DFT results

| crystal | space group | functional | remark | formation energy [eV per atom] | measured |
|---|---|---|---|---|---|
| AgYSb2 | P4/nmm | DFT-PBEsol | - | -0.7 | - |
| Ga3InSb4 | P-4m2 | LAK | - | -0.3 | - |
| TaHf2C2N | P-3m1 | DFT (LDA) | - | -1.4 | - |
| TiCuAl | F-43m | DFT (LDA) | - | -0.2 | - |
| HgTe | F-43m | PET-OMAD-S+D3(BJ) (machine-learned potential) | - | 0.0 | formation enthalpy = -32.2 kJ/mol, or -0.167 eV/atom (cubic, 298 K) |
| ZnSiN2 | P3m1 | DFT-PBEsol | - | -0.6 | - |
| zinc-blende HgSe | F-43m | PBE+D4 | - | -0.2 | formation enthalpy = -43.3 kJ/mol, or -0.224 eV/atom |
| Al2PbC2 | P-3m1 | LAK | - | 0.3 | - |
| Ta3W3Al2 | R32 | PET-OMAD-S (machine-learned potential) | - | -0.1 | - |
| HfTi2C3 | I4/mmm | DFT (LDA) | - | -0.9 | - |
| A15 Ta3Sb | - | vdW-DF-cx | doubtful: it includes the strain energy of another functional's geometry | -0.1 | - |
| BiMgIn | P4/nmm | SevenNet-0 (machine-learned potential) | - | -0.1 | - |
| NbTiCN | Pmm2 | MACE-MPA-0 (machine-learned potential) | - | -0.7 | - |
| PdK2F4 | P4/mmm | TPSS | doubtful: it includes the strain energy of another functional's geometry | -2.1 | - |
| Heusler TiFe2Sn | Fm-3m | DFT-PBEsol | - | -0.4 | - |
| TiSiC2 | R3m | DFT-PBEsol | - | -0.1 | - |